DFT results

When the gas-phase reaction Zr(MeCp)2Me(OMe) + H2O → Zr(MeCp)2Me(OH) + MeOH is calculated with r²SCAN-D4//PBE0-D3(BJ) (remark: not checked against measurements), the reaction enthalpy at 298 K is 10.9 kJ/mol.
When the gas-phase reaction SiCl3OH → SiCl2OH + Cl is calculated with r²SCAN+rVV10//PBE0-D3(BJ) (remark: not checked against measurements), the reaction enthalpy at 298 K is 456.4 kJ/mol.
We ran ωB97M(2)//PBE0-D3(BJ) on the gas-phase reaction TiCl3 → TiCl2 + Cl and found that its reaction enthalpy at 298 K is 433.6 kJ/mol.
We ran ωB97M(2)//PBE0-D3(BJ) on the gas-phase reaction Al(CH3CH(CH2)CH3)F2 → AlHF2 + CH3C(CH2)CH3 (remark: not checked against measurements) and found that its reaction enthalpy at 298 K is 111.5 kJ/mol.
When the gas-phase reaction In(tBu)Cl2 → InHCl2 + Me2C=CH2 is calculated with r²SCAN-D4//PBE0-D3(BJ) (remark: not checked against measurements), the reaction enthalpy at 298 K is 91.1 kJ/mol.
We ran PW6B95-D3(BJ)//ωB97X-D3(BJ) on the gas-phase oxidative addition MoCp2 + HI → MoHCp2I (remark: the same calculation in ωB97M-V missed its lab check on transition metals' reaction enthalpies) and found that its reaction enthalpy at 298 K is -195.8 kJ/mol.
We ran r²SCAN-D4//ωB97X-D3(BJ) on the gas-phase protolysis Ir(acac)3 + HCl → Ir(acac)2Cl + Hacac (Hacac: acetylacetone (enol), acac: acetylacetonate) (remark: the same calculation in ωB97M-V missed its lab check on transition metals' reaction enthalpies) and found that its reaction enthalpy at 298 K is 109.9 kJ/mol.
When the gas-phase ligand exchange Ir(hfac)(CO)2 + AlH3 → IrH(CO)2 + AlH2(hfac) (hfac: hexafluoroacetylacetonate) is calculated with r²SCAN-D4//ωB97X-D3(BJ) (remark: not checked against measurements), the reaction enthalpy at 298 K is -57.4 kJ/mol.
We ran ωB97M(2)//PBE0-D3(BJ) on the gas-phase reaction Ge(OtBu)4 → Ge(OH)(OtBu)3 + Me2C=CH2 (remark: not checked against measurements) and found that its reaction enthalpy at 298 K is 69.3 kJ/mol.
We ran r²SCAN-D4//ωB97X-D3(BJ) on the gas-phase reaction NH3 + cyclo[OSiH2OSiH2] → NH2SiH2OSiH2OH (second reactant: a molecular model of a siloxane ring of two Si; surface modeled: silica) (remark: not checked against measurements) and found that its reaction enthalpy at 298 K is -84.3 kJ/mol.
When the gas-phase reaction Si2H6 + H2O → SiH2(SiH3)(OH) + H2 is calculated with r²SCAN-D4//PBE0-D3(BJ), the reaction enthalpy at 298 K is -65.8 kJ/mol.
We ran PBE0-D3(BJ) on the gas-phase reaction Zn(NEtMe)2 + HF → ZnF(NEtMe) + HNEtMe (remark: not checked against measurements) and found that its reaction enthalpy at 298 K is -52.2 kJ/mol and its reaction entropy at 298 K and 1 bar is 38 J/(mol K).
When the gas-phase reaction Al(N(CH3)2)3 → Al(N(CH3)2)2 + N(CH3)2 is calculated with rev-vdW-DF2//PBE0-D3(BJ) (remark: not checked against measurements), the reaction enthalpy at 298 K is 358.6 kJ/mol.
We ran ωB97M-V//ωB97X-D3(BJ) on Rh(CH$_2$CHCH$_2$)(CO)$_2$ + BH$_3$ → RhH(CO)$_2$ + BH$_2$CH$_2$CHCH$_2$ (gas-phase ligand exchange) (remark: not checked against measurements) and found that its reaction enthalpy at 298 K is 90.9 kJ/mol, its Gibbs energy of reaction at 100 °C and 1 bar is 71.9 kJ/mol, its Gibbs energy of reaction at 200 °C and 1 bar is 66.6 kJ/mol, its Gibbs energy of reaction at 300 °C and 1 bar is 61.3 kJ/mol and its Gibbs energy of reaction at 400 °C and 1 bar is 55.9 kJ/mol.
When the gas-phase reaction CH3C(CH2)NC(CH3)NCCH2 → CH3C(NH)NCCH2 + CH2CCH2 is calculated with RPBE//PBE0-D3(BJ) (remark: not checked against measurements), the reaction enthalpy at 298 K is 101.8 kJ/mol.
When the gas-phase reaction SiH3OCH(CH3)2 → SiH3OCHCH3 + CH3 is calculated with CCSD(T)//PBE0-D3(BJ) (remark: not checked against measurements), the reaction enthalpy at 298 K is 362.4 kJ/mol.
When the gas-phase reaction Al(N(CH3)2)2Cl → Al(N(CH3)2)2 + Cl is calculated with optB88-vdW//PBE0-D3(BJ) (remark: not checked against measurements), the reaction enthalpy at 298 K is 485.8 kJ/mol.
When the gas-phase reaction SiMe3(NMe2) + NH3 → SiMe3(NH2) + HNMe2 is calculated with CCSD(T)//PBE0-D3(BJ) (remark: not checked against measurements), the reaction enthalpy at 298 K is 2.4 kJ/mol.
When the gas-phase reaction W(NtBu)2Et2 → W(NtBu)2HEt + C2H4 is calculated with ωB97M-V//PBE0-D3(BJ) (remark: not checked against measurements), the reaction enthalpy at 298 K is 113.4 kJ/mol, the Gibbs energy of reaction at 298 K and 1 bar is 68 kJ/mol, the Gibbs energy of reaction at 500 K and 1 bar is 35 kJ/mol and the Gibbs energy of reaction at 700 K and 1 bar is 3 kJ/mol.
When the gas-phase reaction Al(N(CH3)2)2(CH3) → Al(N(CH3)2)(CH3) + N(CH3)2 is calculated with PBE0-D3(BJ) (remark: not checked against measurements), the reaction enthalpy at 298 K is 359.5 kJ/mol and the reaction entropy at 298 K and 1 bar is 185 J/(mol K).
When the gas-phase reaction Ge2H6 + H2O → GeH2(GeH3)(OH) + H2 is calculated with CCSD(T)//PBE0-D3(BJ) (remark: not checked against measurements), the reaction enthalpy at 298 K is 1.0 kJ/mol.
When the gas-phase reaction RuCp2 + Si(NH2)4 → Ru(NH2)Cp + Si(NH2)3(cyclo[CHCHCHCHCH]) (second reactant: a molecular model of an amino group; surface modeled: silicon nitride) is calculated with ωB97M-V//ωB97X-D3(BJ) (remark: not checked against measurements), the reaction enthalpy at 298 K is 347.6 kJ/mol, the Gibbs energy of reaction at 100 °C and 1 bar is 320.0 kJ/mol, the Gibbs energy of reaction at 200 °C and 1 bar is 313.2 kJ/mol, the Gibbs energy of reaction at 300 °C and 1 bar is 306.4 kJ/mol and the Gibbs energy of reaction at 400 °C and 1 bar is 299.8 kJ/mol.
We ran PW6B95-D3(BJ)//ωB97X-D3(BJ) on the gas-phase protolysis Ru(CH3)Cp(CO)2 + CH3OH → Ru(CH3O)Cp(CO)2 + CH4 (remark: the same calculation in ωB97M-V missed its lab check on transition metals' reaction enthalpies) and found that its reaction enthalpy at 298 K is 1.3 kJ/mol.
We ran r²SCAN+rVV10//PBE0-D3(BJ) on the gas-phase reaction Co(tmeda)Cl2 → Co(CH3N(CH2)CH2CH2N(CH3)CH3)Cl + HCl (tmeda: tetramethylethylenediamine) (remark: not checked against measurements; a ground state's spin is unsure) and found that its reaction enthalpy at 298 K is 253.3 kJ/mol.
We ran ωB97M(2)//PBE0-D3(BJ) on the gas-phase reaction CH3CHCHN(CH3)CH3 → HN(CH3)2 + CH3CCH (remark: not checked against measurements) and found that its reaction enthalpy at 298 K is 141.3 kJ/mol.
We ran PBE0-D3(BJ) on the gas-phase reaction AlH2(Me-amd) → AlH(Me-amd) + H (Me-amd: N,N'-dimethylacetamidinate) (remark: not checked against measurements) and found that its reaction enthalpy at 298 K is 345.4 kJ/mol and its reaction entropy at 298 K and 1 bar is 121 J/(mol K).
We ran CCSD(T)//ωB97X-D3(BJ) on the homogeneous gas-phase silylation step Hf(CH$_3$O)$_4$ + Si$_2$H$_6$ → Hf(CH$_3$O)$_3$(SiH$_3$) + SiH$_3$OCH$_3$ (remark: not checked against measurements) and found that its reaction enthalpy at 298 K is 68.3 kJ/mol.
When Pt(CH$_3$)$_2$(CO) + H$_2$ → PtH$_2$(CH$_3$)$_2$(CO) (gas phase, oxidative addition) is calculated with r²SCAN-D4//ωB97X-D3(BJ) (remark: the same calculation in ωB97M-V missed its lab check on transition metals' reaction enthalpies; a species has a lower, rearranged form; strong spin-orbit coupling is left out; a species is a high-lying triplet, not what would really form), the reaction enthalpy at 298 K is 156.0 kJ/mol.
When the gas-phase protolysis Pt(MeCp)(CH3)3 + HCOOH → Pt(HCOO)(MeCp)(CH3)2 + CH4 is calculated with r²SCAN-D4//ωB97X-D3(BJ) (remark: the same calculation in ωB97M-V missed its lab check on transition metals' reaction enthalpies), the reaction enthalpy at 298 K is -40.2 kJ/mol.
When the gas-phase reaction AlMe2(OEt) → AlMe2(OH) + C2H4 is calculated with ωB97M(2)//PBE0-D3(BJ) (remark: not checked against measurements), the reaction enthalpy at 298 K is 52.5 kJ/mol.
When the gas-phase reaction AlMe2(OiPr) → AlMe2(OH) + propene is calculated with PBE0-D3(BJ) (remark: not checked against measurements), the reaction enthalpy at 298 K is 66.2 kJ/mol and the reaction entropy at 298 K and 1 bar is 176 J/(mol K).
When the gas-phase reaction RuF6 + H2 → RuHF5 + HF is calculated with r²SCAN-D4//PBE0-D3(BJ) (remark: not checked against measurements; a species has a lower, rearranged form), the reaction enthalpy at 298 K is 11.3 kJ/mol.